First-principles data

crystal & method & remark & excess energy of the grain boundary per unit area [J m⁻²] \\
\hline
asymmetric 35.4° grain boundary (1 -4 1)/(-11 -4 5) (Σ27) in bcc W & RPBE & not checked against measurements & 2.52 \\